Computed values

wurtzite OZn, Li_Zn–Si_Zn complex, charge +1, Cs symmetry, local vibrational mode: the 3rd highest of 8 found about its light atoms
functional: PBEsol at r²SCAN's lattice
remark: its lab check passed, but had no case like this; further local modes may be missing
harmonic wavenumber ν̃: 790 cm⁻¹